Task: estimate the DFT-PBEsol result for AlMo$_{2}$TiN$_{4}$ (No. 156).
Answer: formation energy -0.86 eV/atom

Task: estimate the LAK result for CaZr2Ir2 (I4/mmm).
Answer: formation energy -0.84 eV/atom

Task: estimate the DFT-HSE06 result for In$_{2}$CuPdAu$_{2}$ (No. 115).
Answer: formation energy -0.19 eV/atom

Q: What does PET-OMAD-S (machine-learned potential) give for Be3Cd2Zn2Se7 (R3m)?
A: The formation energy is -0.62 eV/atom.

Q: What does DFT-HSE06 give for PbIn$_{2}$Au$_{2}$Sb (No. 160)?
A: The formation energy is -0.12 eV/atom.

Task: estimate the MACE-MPA-0 (machine-learned potential) result for Cu$_{4}$CaP$_{2}$ (No. 166).
Answer: formation energy -0.42 eV/atom

Q: What does r2SCAN+D3(BJ) give for BiSbS2Br2 (P-1)?
A: The formation energy is -0.70 eV/atom.

Task: estimate the DFT-PBEsol result for Cu3ZnGa2 (P4/mmm).
Answer: formation energy -0.06 eV/atom